(10-10)-oriented TiPo surface (P6<sub>3</sub>/mmc, hexagonal), 12.9 Å thick; DFT (PBEsol); surface energy 0.4 J/m2
(100)-oriented BeZn<sub>3</sub>S<sub>4</sub> surface (I-42m, tetragonal), 5.2 Å thick; vdW-DF2 (remark: doubtful: it includes the strain energy of another functional's geometry); surface energy 1.2 J/m2
(001)-oriented CaGa<sub>2</sub>Al surface (Pnma, orthorhombic), 11.2 Å thick; DFT (PBEsol); surface energy 0.9 J/m2
(110)-oriented TaPt surface (Pmma, orthorhombic), 9.5 Å thick; r2SCAN meta-GGA; surface energy 2.5 J/m2
(100)-oriented Nb<sub>8</sub>Ni surface (I4/mmm, tetragonal), 19.1 Å thick; PET-OMat-S (machine-learned potential); surface energy 2.5 J/m2
(100)-oriented CaIr<sub>2</sub>In<sub>7</sub> surface (I4/mmm, tetragonal), 4.6 Å thick; MACE-MPA-0 (machine-learned potential); surface energy 0.7 J/m2
(010)-oriented CsRbO<sub>2</sub>Cl surface (Cm, monoclinic), 7.3 Å thick; DFT-LDA (remark: doubtful: it includes the strain energy of another functional's geometry); surface energy 0.2 J/m2
(010)-oriented Al<sub>3</sub>BP<sub>3</sub>As surface (Pmm2, orthorhombic), 9.3 Å thick; DFT (PBEsol); surface energy 0.9 J/m2
(11-20)-oriented LaNiCu<sub>2</sub> surface (R3m, rhombohedral), 6.2 Å thick; PET-OMat-S (machine-learned potential); surface energy 1.2 J/m2
(100)-oriented PtPd<sub>3</sub>P surface (C2/m, monoclinic), 10.9 Å thick; PET-MAD-S 1.6 (machine-learned potential); surface energy 1.5 J/m2
(001)-oriented orthorhombic LuFeO<sub>3</sub> surface (Pnma, orthorhombic), 10.1 Å thick; optPBE-vdW (remark: doubtful: it includes the strain energy of another functional's geometry); surface energy 1.5 J/m2
MgCd4S3Se2 (R3m), (11-20) surface, 8.3 Å film; PET-MAD-S 1.6 (machine-learned potential); surface energy 0.4 J/m2
(100)-oriented ZrNi<sub>5</sub>B<sub>2</sub> surface (Immm, orthorhombic), 8.4 Å thick; HSE06 hybrid DFT (remark: doubtful: it includes the strain energy of another functional's geometry); surface energy 2.4 J/m2
FeRh5Ga4 (P4/mmm), (101) surface, 11.7 Å film; HSE06 hybrid DFT (remark: doubtful: it includes the strain energy of another functional's geometry); surface energy 2.2 J/m2
(110)-oriented Zr<sub>4</sub>VCN<sub>4</sub> surface (I4mm, tetragonal), 6.8 Å thick; r2SCAN+rVV10 (remark: doubtful: it includes the strain energy of another functional's geometry); surface energy 1.8 J/m2
(001)-oriented ScCo<sub>4</sub>Sn<sub>2</sub>Ge<sub>4</sub> surface (I-42m, tetragonal), 8.3 Å thick; DFT (PBEsol); surface energy 1.5 J/m2
(11-20)-oriented Zr<sub>2</sub>Pd<sub>3</sub>NiAl<sub>2</sub> surface (P3m1, trigonal), 8.4 Å thick; HISS (remark: doubtful: it includes the strain energy of another functional's geometry); surface energy 1.9 J/m2
(100)-oriented Y<sub>2</sub>ZrAs<sub>3</sub> surface (I4/mmm, tetragonal), 8.0 Å thick; DFT (PBEsol); surface energy 1.4 J/m2
(010)-oriented LaYIrGa surface (Amm2, orthorhombic), 6.2 Å thick; DFT (PBEsol); surface energy 1.1 J/m2
(110)-oriented Mg<sub>4</sub>Cu<sub>5</sub>Zn surface (P4/mmm, tetragonal), 8.7 Å thick; SevenNet-0 (machine-learned potential); surface energy 0.8 J/m2
(110)-oriented Mg<sub>4</sub>ZnSn<sub>3</sub> surface (P4/mmm, tetragonal), 9.1 Å thick; DFT (PBEsol); surface energy 0.6 J/m2
(100)-oriented AuSn surface (Pnma, orthorhombic), 8.7 Å thick; HSE06 hybrid DFT (remark: doubtful: it includes the strain energy of another functional's geometry); surface energy 0.7 J/m2
(100)-oriented Ba<sub>3</sub>Pt<sub>7</sub>Ga<sub>2</sub> surface (C2/m, monoclinic), 13.8 Å thick; MACE-MPA-0 (machine-learned potential); surface energy 0.9 J/m2
GeSe (Imm2), (100) surface, 11.3 Å film; PET-OMat-S (machine-learned potential); surface energy 0.3 J/m2